First-principles data

| crystal | space group | theory | phonon energy at which the cumulative resistivity at 77 K reaches 50% of its total [meV] |
|---|---|---|---|
| Mg3FeAl9Si5 | P-62m | DFT-r2SCAN | 14 |
| Be13Ca | Fm-3c, cubic | DFT-r2SCAN | 27 |
| Ga2Rh3Nb | P4/mmm, tetragonal | DFT-r2SCAN | 14 |
| FeSi-type GaPt | - | DFT-r2SCAN | 9.5 |
| HfNi2Si2 | I4/mmm | PBEsol+SOC | 15 |
| CaAuIn2 | Cmcm | PBEsol+SOC | 8.7 |
| Hf2S | P63/mmc, hexagonal | DFT-r2SCAN | 13 |
| Au2Ba | P6/mmm, hexagonal | DFT-r2SCAN | 5.4 |
| CdNi3N | Pm-3m, cubic | DFT-r2SCAN | 10 |
| Al3Ta5C | P63/mcm, hexagonal | DFT-r2SCAN | 13 |
| Sc3P2Te | P63/mmc, hexagonal | DFT-r2SCAN | 22 |
| B2 RhSc | Pm-3m, cubic | DFT-r2SCAN | 15 |